First-principles data

compound, space group, case, method, remark, result
Fe5 Ga2 Si1, "I4/mmm, #139", -, PBEsol+SOC, -, mean density of states in a window of roughly ±0.4 eV centred on EF 0.853 states/eV per atom; largest single-site spin moment (m_max) 2.123 μB; largest magnitude of the atomic orbital moment μL 0.045 μB
Mn1 Mo1 P2, "P63/mmc, #194", "neutral Mo vacancy defect, 32-atom cell", HSE12s, -, mean density of states in a window of roughly ±0.4 eV centred on EF 0.389 states/eV per atom; spin polarization around the Fermi energy -32.10 %; M_tot per cell 24.98 μB; largest single-site spin moment (m_max) 3.517 μB
tungsten diarsenide, "C2/m, #12", "Bi dopant on an As site (8-fold site), 1 in 24", DFT-HSE06, -, mean density of states in a window of roughly ±0.4 eV centred on EF 0.307 states/eV per atom
Hf3 S4 Se4 Ta1, "Cm, #8", -, SCAN+rVV10, -, mean density of states in a window of roughly ±0.4 eV centred on EF 0.265 states/eV per atom
TaNbCr2Mo8, C2/m, -, DFT-PBEsol, -, mean density of states in a window of roughly ±0.4 eV centred on EF 0.612 states/eV per atom; isotropic shear modulus μ (Hill approximation) 113.9 GPa; Young's modulus E in the Hill approximation 298.2 GPa; highest Γ-point phonon frequency of the simulation cell 288.0 1/cm; mixing enthalpy with respect to Cmmm NbCrMo4 and Cmmm TaCrMo4 -0.023 meV/atom; νH 0.308
Au3 Sn3 Sr1, "Pmmn, #59", -, HSEsol, -, mean density of states in a window of roughly ±0.4 eV centred on EF 0.292 states/eV per atom
C2 Ta1 Ti1, "I41/amd, #141", "Si dopant on a C site, 1 in 16", DFT-r2SCAN, -, mean density of states in a window of roughly ±0.4 eV centred on EF 0.283 states/eV per atom
La2Pt4Zn3Al, P-4m2, "neutral Zn-on-La antisite, 30-atom cell", DFT-r2SCAN, -, mean density of states in a window of roughly ±0.4 eV centred on EF 0.500 states/eV per atom
Ru6NiAl7, R-3, "Ge substituting for Al (next to 1 Ni and 7 Ru), 1 in 14", DFT-PBEsol, -, mean density of states in a window of roughly ±0.4 eV centred on EF 0.642 states/eV per atom
Ca2Ag5Zn2, P4/mmm, "neutral Zn-on-Ca antisite (12-fold site), 36-atom cell", WC, -, mean density of states in a window of roughly ±0.4 eV centred on EF 0.370 states/eV per atom
Ti2Pd2Au2InAl, P-4m2, "neutral Au-on-Ti antisite (8-fold site), 32-atom cell", vdW-DF3-opt1, "doubtful: the average over energy may be far from the value at the Fermi level itself, and can even change the other way", mean density of states in a window of roughly ±0.4 eV centred on EF 0.599 states/eV per atom
Hf3 N2 Sn1, "P63/mmc, #194", "neutral N vacancy defect, 36-atom cell", HSE12s, -, mean density of states in a window of roughly ±0.4 eV centred on EF 0.262 states/eV per atom
Ba2 Cu1 Ir1 O6, "I4/m, #87", "K dopant on a Ba site, 1 in 6", r2SCAN+D3(BJ), not the ground state, mean density of states in a window of roughly ±0.4 eV centred on EF 0.372 states/eV per atom; spin polarization around the Fermi energy 58.85 %; M_tot per cell 10.81 μB; largest single-site spin moment (m_max) 1.202 μB
C2 Ge1 In1 Sc4, "P-6m2, #187", "neutral Ge vacancy defect, 32-atom cell", DFT-PBEsol, -, mean density of states in a window of roughly ±0.4 eV centred on EF 0.508 states/eV per atom
Ta2WMo2Si3, C2/c, "Ti substituting for Ta, 1 in 8", DFT-r2SCAN, -, mean density of states in a window of roughly ±0.4 eV centred on EF 0.473 states/eV per atom
ordered Sc2Te0.5Se0.5, "P21/m, #11", "Zr dopant on a Sc site (11-fold site), 1 in 16", DFT-PBEsol, -, mean density of states in a window of roughly ±0.4 eV centred on EF 0.959 states/eV per atom
As1 Ga6 N3 P2, "Pm, #6", "neutral P vacancy defect (site 1 of 2), 24-atom cell", DFT-PBEsol, -, mean density of states in a window of roughly ±0.4 eV centred on EF 0.137 states/eV per atom
Pt8 Ti1, "I4/mmm, #139", "Lu dopant on a Pt site (next to 10 Pt and 2 Ti), 1 in 24", DFT-r2SCAN, -, mean density of states in a window of roughly ±0.4 eV centred on EF 0.691 states/eV per atom
Co2Pt4Ni3, C2/m, -, DFT-PBEsol, -, mean density of states in a window of roughly ±0.4 eV centred on EF 1.292 states/eV per atom; spin polarization around the Fermi energy -46.43 %; largest single-site spin moment (m_max) 1.892 μB
vanadium metal, "Im-3m, #229", -, DFT-HSE06, -, mean density of states in a window of roughly ±0.4 eV centred on EF 1.300 states/eV per atom
Co1 Hf1 In1 Ni1, "F-43m, #216", "Pd dopant on a Ni site, 1 in 8", r2SCAN+rVV10, -, mean density of states in a window of roughly ±0.4 eV centred on EF 0.310 states/eV per atom; spin polarization around the Fermi energy 16.54 %; M_tot per cell 15.31 μB; largest single-site spin moment (m_max) 1.580 μB
ordered NbAs0.125P0.875, "Amm2, #38", "neutral native Nb interstitial, 32-atom cell", DFT-HSE06, -, mean density of states in a window of roughly ±0.4 eV centred on EF 0.254 states/eV per atom
S7 Se1 V1 W3, "P3m1, #156", -, HSE06+D3(BJ), -, mean density of states in a window of roughly ±0.4 eV centred on EF 0.058 states/eV per atom; spin polarization around the Fermi energy 11.63 %; largest single-site spin moment (m_max) 1.113 μB
Ag1 Al3 Y2 Zn4, "C222, #21", "Cd dopant on a Zn site (site 2 of 3), 1 in 12", r2SCAN+rVV10, doubtful, mean density of states in a window of roughly ±0.4 eV centred on EF 0.352 states/eV per atom